half-monolayer (2×1) phase of O in triply coordinated sites on Mo(110), surface Mo atom (bonded to O and 10 Mo, and to N of the adsorbate; 1.1 Å below the adsorbate-free surface's top heavy atom) beside the adsorbed product of the step N2H4 → NHNH2* + H* (N2H4 dissociates at a bond to H), adsorbed at an areal density of 0.89/nm² / RPBE ΔSCF on r²SCAN+rVV10 geometries (remark: the product may have lower forms) / Mo 3d5/2 binding energy (referenced to the Fermi level, calibrated to one measured line): 228.01 eV / Mo 3d5/2 CLS relative to the substrate component: 0.12 eV